Computed values

formula & space group & case & method & calculated gap at face [eV] \\
\hline
dirubidium pentasulfide (Rb2S5) & P2_12_12_1, no. 19 & (001) face, top layer Rb, then S & r²SCAN+rVV10 & 1.96 \\
lithium hexahydroxostannate (Li2Sn(OH)6) & P2_1/c, no. 14 & (011) face, top layer a half-occupied layer of H, then Li & r2SCAN meta-GGA & 4.53 \\
Ba2Ta6O15(TeO3)2 & C2/m, no. 12 & (111) face, top layer O, then O, Te, O, Ba and O & r2SCAN meta-GGA & 3.10 \\
Ba2TaO3N & Cmcm, no. 63 & (100) face, top layer BaO, then TaON & r2SCAN meta-GGA & 1.39 \\
Te & R-3 & (02-21) surface, ending in Te over Te & r²SCAN+rVV10 & 0.59 \\
AlSiSe3 & P-31m, no. 162 & (10-13) face, top layer Se, then Se, a half-occupied layer of Si, Se, Al, Se and Se & r²SCAN+rVV10 & 2.01 \\
orthorhombic caesium lead bromide & Pnma, no. 62 & (100) face, top layer Br, then Cs & r²SCAN+rVV10 & 3.24 \\
Sn2Te5 & C2/m & (100) surface, ending in SnTe over Te & r²SCAN+rVV10 & 0.17 \\